Cs2TaSeCl5 (I4mm, no. 107) / HSE06 / calculated energy band gap 2.9 eV
RbMnAuS2 (Cmme) / r²SCAN+rVV10 / electron effective mass along the a axis 0.62 m_e / electron effective mass along c 0.62 m_e / electron effective mass along [010] 0.67 m_e
C14H12CdN8S2 (C2/c, no. 15) / r²SCAN+rVV10 / V_zz(Cd) 8.37 ×10²¹ V/m² / electric field gradient asymmetry η at the cadmium nucleus 0.28 / V_zz(S) 21.2 ×10²¹ V/m² / electric field gradient asymmetry η at the sulfur nucleus 0.22 / S quadrupolar coupling magnitude 35.5 MHz / highest NQR transition frequency for S 17.9 MHz
TiFeRh6 (P4/mmm, no. 123) / r²SCAN / mean Bader basin volume V_Bader of Ti 8.8 Å3 / mean Bader basin volume V_Bader of Fe 10.0 Å3 / mean Bader basin volume V_Bader of Rh 15.2 Å3